{"formula": "C₁₄H₈AgN₅", "sg": "C2/c, #15", "xc": "r²SCAN", "r2SCAN gap without the coupling [eV]": 1.72}